Computed values

ordered Sn0.5Ge0.5 [C2/m, no. 12]
functional: r2SCAN
lattice parameter along the a axis: 14.30 Å
lattice constant b: 4.334 Å
lattice parameter c: 7.517 Å
ρ: 5.535 g/cc
⟨dNN⟩: 2.562 Å
∠(a, c) of the conventional cell: 99.69 degrees